Calculated properties

When TaNbW2C2N2 (space group Pmm2, No. 25) is calculated with GGA-PBEsol, the electronic density of states near the Fermi level (within about 0.2 eV) is 0.142 states/eV per atom. When NbW2 (space group Fmmm) is calculated with MACE-MPA-0 (machine-learned potential), the cell volume per atom is 16.7 A^3/atom.